a-InGaZnO4 (low density, 4.75 g/cc), O atom (bonded to 2 In and 1 Zn; 3.20 Å from the defect) at interstitial H (charge -1; as a hydroxyl; nearest metals Ga at 2.3 Å, Zn at 2.4 Å, In at 2.6 Å, Zn at 2.9 Å and In at 3.0 Å) by r2SCAN (remark: not checked against measurements; a learned potential made the glass; metals trap two of the electrons, and in HSE06 such forms are almost never as stable as charge +1; without the cell's charged background, about 0.2 eV higher per unit of positive charge; with the core hole its sign may differ) => initial-state chemical shift of the O 1s binding energy from its mean in the defect-free film 0.02 eV, initial-state O 1s core-level binding energy shift relative to the same atom in the defect-free structure -0.05 eV